Simulation summary

Task: estimate the PBE0-D3(BJ)/SMD//B3LYP-D4 with no outer waters result for the binding of HO2⁻ to [Ni(HO2)(H2O)5]⁺ in water to form [Ni(HO2)2(H2O)4] and H2O (ligand, in any protonation state: peroxide) (remark: the same calculation in ωB97M-V/SMD missed its lab check; the method's mean absolute error on like measurements is 8.8 log units).
Answer: log K for binding at 25 °C 7.8

Task: estimate the PBE0-D3(BJ)/SMD//B3LYP-D4 with no outer waters result for the aqueous equilibrium [In(H2O)6]³⁺ + C3H10N2 ⇌ [In(C3H11N2)(OH)(H2O)4]³⁺ + H2O (ligand, in any protonation state: 1,3-diaminopropane) (remark: the same calculation in ωB97M-V/SMD missed its lab check; the method's mean absolute error on like measurements is 8.8 log units).
Answer: log K for binding at 25 °C 16.9

Task: estimate the PBE0-D3(BJ)/SMD//B3LYP-D4 with 12 explicit outer waters result for the substitution equilibrium [Al(H2O)6]³⁺ + F⁻ ⇄ [AlF(H2O)5]²⁺ + H2O in aqueous medium (remark: the same calculation in ωB97M-V/SMD missed its lab check; the method's mean absolute error on like measurements is 2.2 log units).
Answer: log K for binding at 25 °C 5.8

Q: What does PBE0-D3(BJ)/SMD//B3LYP-D4 with 12 explicit outer waters give for the reaction [Cu(H2O)4]⁺ + C2H8N2 ⇌ [Cu(C2H8N2)(H2O)]⁺ + 3 H2O in water (ligand, in any protonation state: ethylenediamine) (remark: the same calculation in ωB97M-V/SMD missed its lab check; the method's mean absolute error on like measurements is 2.2 log units; a structure keeps a stray imaginary mode)?
A: The log K for binding at 25 °C is 8.1.

Q: What does ωB97M-V/SMD//B3LYP-D4 with no outer waters give for the ligand substitution [Fe(H2O)6]²⁺ + C2H3O2⁻ ⇄ [Fe(C2H3O2)(H2O)5]⁺ + H2O in aqueous medium (ligand, in any protonation state: acetate) (remark: this method missed its lab check; the method's mean absolute error on like measurements is 8.1 log units)?
A: The log K for binding at 25 °C is 7.1 and the standard reaction free energy ΔG° at 25 °C is -40.5 kJ/mol.

Q: What does LC-ωPBE-D3(BJ)/SMD//B3LYP-D4 with no outer waters give for the solution-phase equilibrium C4H4O5²⁻ + [Cu(H2O)6]²⁺ ⇌ [Cu(C4H4O5)(H2O)5]⁰ + H2O (solvent: water) (ligand, in any protonation state: L-malate) (remark: the same calculation in ωB97M-V/SMD missed its lab check; the method's mean absolute error on like measurements is 8.8 log units)?
A: The log K for binding at 25 °C is 13.6.

Task: estimate the LC-ωPBE-D3(BJ)/SMD//B3LYP-D4 with no outer waters result for the ligand substitution [Ni(H2O)6]²⁺ + C7H5O2⁻ ⇄ [Ni(C7H5O2)(H2O)5]⁺ + H2O in aqueous medium (ligand, in any protonation state: benzoate) (remark: the same calculation in ωB97M-V/SMD missed its lab check; the method's mean absolute error on like measurements is 8.8 log units).
Answer: log K for binding at 25 °C 8.1

Task: estimate the ωB97M-V/C-PCM//B3LYP-D4 with no outer waters result for Cl⁻ binding to [SnCl3(H2O)3]⁺ in water (giving [SnCl4(H2O)2] + H2O) (remark: the same calculation in ωB97M-V/SMD missed its lab check).
Answer: log K for binding at 25 °C 12.9

Q: What does LC-ωPBE-D3(BJ)/SMD//B3LYP-D4 with no outer waters give for aqueous complex formation ([Ni(H2O)6]^2+ + C4H5NO4^2- = [Ni(C4H5NO4)(H2O)3] + 3 H2O) (ligand, in any protonation state: L-aspartate) (remark: the same calculation in ωB97M-V/SMD missed its lab check; the method's mean absolute error on like measurements is 8.8 log units)?
A: The log K for binding at 25 °C is 24.8.

Q: What does r2SCAN-D4/SMD//B3LYP-D4 with 12 explicit outer waters give for the aqueous equilibrium [PbCl2(H2O)] + Cl⁻ ⇌ [PbCl3(H2O)]⁻ (remark: the same calculation in ωB97M-V/SMD missed its lab check; the method's mean absolute error on like measurements is 1.9 log units)?
A: The log K for binding at 25 °C is -1.8.

Q: What does ωB97M-V/C-PCM//B3LYP-D4 with no outer waters give for the aqueous equilibrium [Co(H2O)6]²⁺ + H2PO2⁻ ⇌ [Co(H2PO2)(H2O)5]⁺ + H2O (ligand, in any protonation state: hypophosphite) (remark: the same calculation in ωB97M-V/SMD missed its lab check)?
A: The log K for binding at 25 °C is 10.3.

Q: What does r2SCAN-D4/SMD//B3LYP-D4 with 12 explicit outer waters give for [Cr(H2O)6]^3+ + NH3 <=> [Cr(NH3)(H2O)5]^3+ + H2O (aqueous) (remark: the same calculation in ωB97M-V/SMD missed its lab check; the method's mean absolute error on like measurements is 1.9 log units)?
A: The log K for binding at 25 °C is 5.7.